We ran ωB97M-V/SMD//B3LYP-D4 on the aqueous cleavage of the Mo-O bond of MoO2(OH)-OMoO2OH (a cluster model of MoO3) by HF (3 further explicit waters, etchant at 1 mol/L, a path on which the metal first binds the new group) (remark: this method missed its lab check; the metal has fewer neighbors than in many solids, so may react far more easily than its film; the metal may hold too few waters; ωB97M-V's barriers on metals are below measured ones; forms with a further bridge, which can be much lower, were left out) and found that its gas-phase electronic part of the Gibbs energy barrier at 25 °C is 74.3 kJ/mol, its continuum solvation part of the Gibbs energy barrier at 25 °C is -0.6 kJ/mol, its zero-point part of the Gibbs energy barrier at 25 °C is -7.8 kJ/mol, its thermal enthalpy part of the Gibbs energy barrier at 25 °C is -3.8 kJ/mol and its entropic (-TΔS) part of the Gibbs energy barrier at 25 °C is 4.9 kJ/mol.
We ran ωB97M-V/SMD//B3LYP-D4 on low-k OSG Si-C hydrolysis (aqueous, ethylenediamine-assisted, cluster model Si(OSiH3)3-CH3) (associative attack at 1 molar etchant, with 3 more water molecules included explicitly) (remark: this method missed its lab check) and found that its gas-phase electronic part of the Gibbs energy barrier at 25 °C is 89.4 kJ/mol, its continuum solvation part of the Gibbs energy barrier at 25 °C is 2.2 kJ/mol, its zero-point part of the Gibbs energy barrier at 25 °C is 3.7 kJ/mol, its thermal enthalpy part of the Gibbs energy barrier at 25 °C is -1.6 kJ/mol and its entropic (-TΔS) part of the Gibbs energy barrier at 25 °C is 60.9 kJ/mol.
We ran ωB97M-V/SMD//B3LYP-D4 on the aqueous cleavage of the Si-C bond of Si(OH)3-CH2CH2SiH3 (a cluster model of SiC or SiCO) by water (3 further explicit waters, in pure water, direct path with no adduct) (remark: this method missed its lab check) and found that its gas-phase electronic part of the Gibbs energy barrier at 25 °C is 152.6 kJ/mol, its continuum solvation part of the Gibbs energy barrier at 25 °C is -2.9 kJ/mol, its zero-point part of the Gibbs energy barrier at 25 °C is 1.3 kJ/mol, its thermal enthalpy part of the Gibbs energy barrier at 25 °C is -4.4 kJ/mol and its entropic (-TΔS) part of the Gibbs energy barrier at 25 °C is 54.1 kJ/mol.
We ran ωB97M-V/SMD//B3LYP-D4 on Ti–O bond cleavage in Ti(OH)3-OTi(OH)3 (TiO2 cluster model) by HO2⁻ in aqueous solution with the anion's O–O bond left intact (explicit solvation by 3 further H2O, 1 mol dm⁻³ etchant, mechanism in which the metal first coordinates the new ligand) (remark: this method missed its lab check; the metal has fewer neighbors than in many solids, so may react far more easily than its film; the metal may hold too few waters; ωB97M-V's barriers on metals are below measured ones; forms with a further bridge, which can be much lower, were left out) and found that its gas-phase electronic part of the Gibbs energy barrier at 25 °C is 48.8 kJ/mol, its continuum solvation part of the Gibbs energy barrier at 25 °C is -1.9 kJ/mol, its zero-point part of the Gibbs energy barrier at 25 °C is -2.2 kJ/mol, its thermal enthalpy part of the Gibbs energy barrier at 25 °C is -1.0 kJ/mol and its entropic (-TΔS) part of the Gibbs energy barrier at 25 °C is 2.5 kJ/mol.
When aqueous-phase Ge–H hydrolysis of Ge(OH)3-H by H2O (neat H₂O, associative path, 3 added explicit H₂O) is calculated with ωB97M-V/SMD//B3LYP-D4 (remark: this method missed its lab check; ωB97M-V's barriers for Ge and SiGe are far above those from measured etch rates), the gas-phase electronic part of the Gibbs energy barrier at 25 °C is 89.1 kJ/mol, the continuum solvation part of the Gibbs energy barrier at 25 °C is 9.6 kJ/mol, the zero-point part of the Gibbs energy barrier at 25 °C is 1.2 kJ/mol, the thermal enthalpy part of the Gibbs energy barrier at 25 °C is -2.9 kJ/mol and the entropic (-TΔS) part of the Gibbs energy barrier at 25 °C is 48.3 kJ/mol.
When Si–O scission (cluster: Si(CH3)2F-OSiH3, model for: low-k OSG, etchant: aq. HF2⁻) (associative attack at 1 molar etchant, with 3 more water molecules included explicitly) is calculated with ωB97M-V/SMD//B3LYP-D4 (remark: this method missed its lab check), the gas-phase electronic part of the Gibbs energy barrier at 25 °C is -44.4 kJ/mol, the continuum solvation part of the Gibbs energy barrier at 25 °C is 45.2 kJ/mol, the zero-point part of the Gibbs energy barrier at 25 °C is 5.4 kJ/mol, the thermal enthalpy part of the Gibbs energy barrier at 25 °C is 0.1 kJ/mol and the entropic (-TΔS) part of the Gibbs energy barrier at 25 °C is 52.9 kJ/mol.
When the aqueous cleavage of the Si-O bond of Si(OH)-O at a corner of the cage Si4O6, whose other corners bear H (a cluster model of SiO2) by HF (associative attack at 1 molar etchant, with 3 more water molecules included explicitly) is calculated with ωB97M-V/SMD//B3LYP-D4 (remark: this method missed its lab check), the gas-phase electronic part of the Gibbs energy barrier at 25 °C is -10.5 kJ/mol, the continuum solvation part of the Gibbs energy barrier at 25 °C is -2.8 kJ/mol, the zero-point part of the Gibbs energy barrier at 25 °C is 4.6 kJ/mol, the thermal enthalpy part of the Gibbs energy barrier at 25 °C is 0.0 kJ/mol and the entropic (-TΔS) part of the Gibbs energy barrier at 25 °C is 52.3 kJ/mol.
We ran ωB97M-V/SMD//B3LYP-D4 on the wet-etch step in which liquid water breaks the Si-C bond of Si(OH)F2-CH2SiH3 (cluster model for SiC or SiCO) (neat H₂O, associative path, 3 added explicit H₂O) (remark: this method missed its lab check) and found that its gas-phase electronic part of the Gibbs energy barrier at 25 °C is 155.4 kJ/mol, its continuum solvation part of the Gibbs energy barrier at 25 °C is -42.1 kJ/mol, its zero-point part of the Gibbs energy barrier at 25 °C is 0.0 kJ/mol, its thermal enthalpy part of the Gibbs energy barrier at 25 °C is -2.0 kJ/mol and its entropic (-TΔS) part of the Gibbs energy barrier at 25 °C is 48.8 kJ/mol.
When the Si-N bond-breaking reaction in wet etching of silicon nitride by aqueous HF plus H3O⁺ (cluster model Si(NH2)2(OH)-NHSiH3) (3 additional explicit water molecules, 1 M preassociated etchant, associative pathway) is calculated with ωB97M-V/SMD//B3LYP-D4 (remark: this method missed its lab check; probably overstates the barrier, as another protonated group would leave first; ωB97M-V's Si-N barriers are far below those from measured etch rates), the gas-phase electronic part of the Gibbs energy barrier at 25 °C is 43.9 kJ/mol, the continuum solvation part of the Gibbs energy barrier at 25 °C is -5.0 kJ/mol, the zero-point part of the Gibbs energy barrier at 25 °C is -10.2 kJ/mol, the thermal enthalpy part of the Gibbs energy barrier at 25 °C is -4.4 kJ/mol and the entropic (-TΔS) part of the Gibbs energy barrier at 25 °C is 9.3 kJ/mol.
We ran ωB97M-V/SMD//B3LYP-D4 on Si-Si bond cleavage in SiH2(OH)-SiH2OH (a cluster model of silicon) by OH⁻ in aqueous solution (associative attack at 1 molar etchant, with 3 more water molecules included explicitly) (remark: this method missed its lab check) and found that its gas-phase electronic part of the Gibbs energy barrier at 25 °C is 44.5 kJ/mol, its continuum solvation part of the Gibbs energy barrier at 25 °C is -5.1 kJ/mol, its zero-point part of the Gibbs energy barrier at 25 °C is 0.5 kJ/mol, its thermal enthalpy part of the Gibbs energy barrier at 25 °C is -2.0 kJ/mol and its entropic (-TΔS) part of the Gibbs energy barrier at 25 °C is 4.8 kJ/mol.
We ran ωB97M-V/SMD//B3LYP-D4 on corner-site Si–N bond hydrolysis of Si(NH2)-NH in the Si4(NH)6 cage (cluster representing silicon nitride, H substituents on the other corners, water as solvent, H3PO4 as promoter) (associative attack at 1 molar etchant, with 3 more water molecules included explicitly) (remark: this method missed its lab check; ωB97M-V's Si-N barriers are far below those from measured etch rates) and found that its gas-phase electronic part of the Gibbs energy barrier at 25 °C is -6.9 kJ/mol, its continuum solvation part of the Gibbs energy barrier at 25 °C is 14.2 kJ/mol, its zero-point part of the Gibbs energy barrier at 25 °C is 4.2 kJ/mol, its thermal enthalpy part of the Gibbs energy barrier at 25 °C is -3.0 kJ/mol and its entropic (-TΔS) part of the Gibbs energy barrier at 25 °C is 6.5 kJ/mol.
When the H3O⁺-promoted hydrolysis of the Si–N bond of the Si3N4 model cluster Si(OH)3-NHSiH3 in water (associative attack at 1 molar etchant, with 3 more water molecules included explicitly) is calculated with ωB97M-V/SMD//B3LYP-D4 (remark: this method missed its lab check; ωB97M-V's Si-N barriers are far below those from measured etch rates), the gas-phase electronic part of the Gibbs energy barrier at 25 °C is -79.3 kJ/mol, the continuum solvation part of the Gibbs energy barrier at 25 °C is 43.1 kJ/mol, the zero-point part of the Gibbs energy barrier at 25 °C is 17.9 kJ/mol, the thermal enthalpy part of the Gibbs energy barrier at 25 °C is -7.1 kJ/mol and the entropic (-TΔS) part of the Gibbs energy barrier at 25 °C is 67.8 kJ/mol.